First-principles data

According to DFT (r2SCAN), the Ta_Cu–S_Cu defect pair in copper (Cu) (No. 225) (separated by 5.06 Å in a supercell with 108 lattice sites, nominal site-to-site distance 5.05 Å, 1 host atom adjacent to both) (remark: this method missed its lab check on indium's pairs in Cu and Ag; the interaction reaches far, so further shells and periodic images may matter) has a pair binding energy (positive when binding is favorable) of 0.136 eV.

According to DFT (r2SCAN), the interstitial-substitutional N-P pair (P on the Ru site) in ruthenium metal (Ru) (No. 194) (supercell: 96 sites, separation: 2.48 Å, shared host neighbors: none, Ru neighbors of N: 5) (remark: not checked against measurements; the interaction reaches far, so further shells and periodic images may matter) has a pair binding energy (positive when binding is favorable) of 0.309 eV.